Formula; Space group; System; Theory; Remark; Result
monoclinic Al1 Ga3 In2 Sb6; Cm; -; r2SCAN+D4; doubtful: the gap is so narrow that the bands may be inverted; orientationally averaged effective hole mass (harmonic average) 0.086 m_0
monoclinic Al5 As2 In1 P4; Cm; -; LAK; doubtful: it includes the strain energy of another functional's geometry; formation energy from the elements -0.62 eV/atom
C; -; sheet; GGA-PBEsol; doubtful; vacuum work function 4.31 eV
rock-salt YSb; -; -; GGA-PBE; -; DOS within ~0.4 eV of EF 0.159 states/eV per atom
monoclinic C1 Ge3 Si4; Cm; (010) facet, 7.3-Å-thick slab; PET-MAD-S 1.6 (machine-learned potential); -; surface formation energy 1.08 J m⁻²
tetragonal Ag1 Al1 Cu1; I4mm; (100) facet, 7.9-Å-thick slab; GGA-PBE; -; "average distance from each atom to its closest neighbor 2.582 Å; distance between the top and bottom atomic planes of the slab 6.423 Å; minimum interatomic distance 2.489 Å"
orthorhombic Hf1 N3 Nb1 Zr1; Imm2; (010) facet, 4.5-Å-thick slab; GGA-PBE; -; vacuum work function 2.73 eV
monoclinic Ge1 N4 Si2; P2_1/m; (010) facet, 6.0-Å-thick slab; HSE06@PBE; -; E_vac − E_CBM 4.23 eV